First-principles data

HSE06 gives a regular C-C bond with added F near the interface of SiO2 on the polar faces of 4H-SiC (model 4) (1.1 Å from the SiO$_{2}$/4H-SiC(0001) Si-face interface (interface 1), on the 4H-SiC side) (remark: one site in one model; shallow levels aren't counted; the passivant doesn't stay bonded at the defect; the defect moves or rebonds away from this site) a stable charge state at the VBM of 4H-SiC of 1 e and a lowest-formation-energy charge state at the 4H-SiC conduction band minimum of -1 e.